Simulation summary

HSE06 predicts that HfTiNS (R3m) has a volume of 13.1 Å³ per atom.